First-principles data

Task: estimate the DFT (PBEsol) result for triclinic barium calcium zinc selenide BaCaZnSe$_3$ (P1) (P1 order with 61% unlike pairs).
Answer: energy relative to the Cmcm order 40.56 meV/atom

Task: estimate the SevenNet-0 (machine-learned potential) result for tetragonal yttrium zirconium bismuth antimonide Y$_2$Zr$_2$BiSb (I4mm).
Answer: energy relative to the Cmcm order -1.886 meV/atom

Q: What does SG4 give for orthorhombic Br$_2$Cl$_2$CuInTl (Cmmm) (remark: doubtful: it includes the strain energy of another functional's geometry)?
A: The energy relative to the Cmcm order is 0.770 meV/atom.

Task: estimate the mBEEF result for orthorhombic barium strontium iridium oxide BaSrIrO$_4$ (Cmmm) (remark: doubtful: it includes the strain energy of another functional's geometry).
Answer: energy relative to the Cmcm order -5.367 meV/atom